{"compound": "freestanding (001)-oriented nonpolar Pbcn ZrO₂ thin film with a thickness of 6 cation layers", "system": "indexed on a 5.0 × 5.6 × 5.2 Å cell, with 2 H2O taken up on each face per 28 Å² cell", "method": "r2SCAN+rVV10", "remark": "not checked against measurements; the Pbcn crystal isn't quite a minimum; it may have no barrier to the lower form; only metastable", "mean bond distance from surface O to its 3 nearest-neighbor cations [Å]": 2.11, "avg. Bader charge of surface O (CN = 3) [e]": -1.34, "mean metal–ligand bond length of surface OH species attached to 1 metal centre [Å]": 2.06, "average q_Bader of surface OH bound to 1 cation [e]": -0.68, "mean bond distance from surface OH to its 2 neighbouring cations [Å]": 2.15, "mean QTAIM charge of surface OH with 2 nearest-neighbour cations [e]": -0.69}
{"compound": "beta-Si3N4", "space_group": "P63/m", "system": "interstitial N, charge +2, spin 1/2, about Cs symmetry, nucleus: N with 1 N at 1.17 Å and 1 Si at 1.74 Å, part of the defect and with the most spin", "method": "HSE06", "isotropic hyperfine parameter A_iso of ¹⁴N [MHz]": 30.9, "¹⁴N dipolar HFCC A_dip (A∥ = A_iso + 2A_dip) [MHz]": 33.6, "¹⁴N quadrupole coupling constant e²qQ/h [MHz]": 4.37, "asymmetry parameter of the electric-field-gradient (EFG) tensor": 0.05, "spin-up minus spin-down electron count in the atom's Voronoi cell [electrons]": 0.594, "l = 0 projected spin population in the atom's PAW sphere [electrons]": 0.018}
{"compound": "wurtzite-structure GaN containing 8.33 at.% calcium and 8.33 at.% hafnium relative to total cations", "system": "(0001) film at 0% biaxial strain, one quasi-random Ga40Ca4Hf4N48 cell", "method": "r2SCAN+rVV10", "CN_eff(Ga)": 3.9, "average bond distance of Ga to its bonded neighbors [Å]": 1.953, "CN_eff(Ca)": 4.0, "average bond distance of Ca to its bonded neighbors [Å]": 2.264, "CN_eff(Hf)": 4.1, "average bond distance of Hf to its bonded neighbors [Å]": 2.057}
{"compound": "clean α-Al₂O₃(0001)", "system": "surface Al atom (bonded to 3 O, and to O of the adsorbate; 0.3 Å above the adsorbate-free surface's top heavy atom) beside intact adsorbed CO2, coverage 0.73 per nm²", "method": "HSE06 ΔSCF on r2SCAN+rVV10 geometries", "Al 2p3/2 binding energy shift relative to the substrate peak [eV]": 0.49}
{"compound": "gas-phase dissociative ionization e⁻ + Ga(allyl)2 → Ga(allyl) + allyl⁺ + 2 e⁻", "method": "PBE0-D3(BJ)//ωB97X-D3(BJ)", "remark": "not checked against measurements", "thermodynamic threshold (T = 0 K) [eV]": 8.78}
{"compound": "MoCl₅ on Mo(110) with 5.3 preadsorbed H atoms per nm²", "system": "1.12 nm² cell", "method": "optB88-vdW//rev-vdW-DF2", "remark": "the same calculation in rev-vdW-DF2 missed its lab check on clean surfaces; it may split as it lands", "adsorption energy E_ads (negative = bound) [eV]": -6.26}
{"compound": "CH3C(C)CHC adsorbed on Ru(0001)", "method": "r2SCAN+rVV10//rev-vdW-DF2", "remark": "the same calculation in rev-vdW-DF2 missed its lab check", "formation energy referenced to gas-phase CH₄ and H₂ [eV]": 4.27}
{"compound": "reaction Mo3Si(s) + MoO2Br2(g) → MoBr2(s) + SiO2(s) + 3 Mo(s)", "method": "r2SCAN+rVV10//rev-vdW-DF2", "remark": "this method missed its lab check, putting depositions too far uphill", "ΔE_rxn (electronic) [eV]": -4.28, "ΔG at 200 °C with each gas at 1 bar [eV]": -3.05, "ΔG at 300 °C with each gas at 1 bar [eV]": -2.82, "ΔG at 400 °C with each gas at 1 bar [eV]": -2.59}
{"compound": "silanol-terminated SiO₂ (α-cristobalite, (101) face) with 4.9 single ≡Si–OH sites per nm²", "system": "Cl atom (bonded to Hf; accepting an H bond from O; Cl-Hf 2.37 Å; one of 2 alike) of intact adsorbed HfCl4, coverage 0.61 per nm²", "method": "PBEsol ΔSCF on r2SCAN+rVV10 geometries", "remark": "its lab check passed, but had no case like this", "Cl 2p3/2 core-electron binding energy (CEBE) from the adsorbate-free substrate's vacuum level on a scale anchored to one measured line [eV]": 204.84}
{"compound": "InGaZnO₄ (amorphous, low density, 5.53 g/cm³)", "system": "O atom (bonded to 2 Ga and 1 Zn; 1.85 Å from the defect) at interstitial H (charge +1; as a hydroxyl; nearest metals In at 2.5 Å, Zn at 2.6 Å, In at 2.6 Å, Zn at 2.7 Å and Ga at 2.9 Å)", "method": "r²SCAN", "remark": "such values missed their lab check; a learned potential made the glass; includes a lasting rearrangement of the glass", "C_Q (e²qQ/h) of ¹⁷O [MHz]": 4.77, "EFG tensor asymmetry": 0.36}
{"compound": "non-crystalline In-Zn oxide of metal composition In:Zn = 1:2", "system": "Zn atom (neighbours O at 1.95, 2.00 and 2.06 Å; H at 1.60 Å; nearest metal Zn at 2.71 Å; 1.6 Å from the defect) at an O vacancy holding one H (charge -1; as H on metal; the missing O was bonded to 1 In and 3 Zn; nearest metals In at 1.9 Å, Zn at 1.9 Å, Zn at 2.3 Å, Zn at 2.4 Å and Zn at 3.6 Å)", "method": "LAK on r2SCAN geometries", "remark": "such values missed their lab check; a learned potential made the glass; it may ionize in a larger cell; metals trap two of the electrons, and in HSE06 such forms are almost never as stable as charge +1", "C_Q(⁶⁷Zn) [MHz]": 22.5, "EFG tensor asymmetry": 0.65}
{"compound": "Li₂MgPb", "space_group": "Fm3̄m", "system": "r2SCAN structure", "method": "PBEsol + Boltzmann transport with a constant mean free path", "remark": "not checked against measurements", "three-axis-averaged transverse orbital Δρ/ρ(0) at Bℓ = 100 T nm (ℓ the mean free path) [%]": 1.4, "three-axis-averaged transverse orbital Δρ/ρ(0) at Bℓ = 1000 T nm (ℓ the mean free path) [%]": 40, "orbital LMR at B × MFP = 100 T nm (mean of three axes) [%]": 0.94, "orbital LMR at B × MFP = 1000 T nm (mean of three axes) [%]": 14}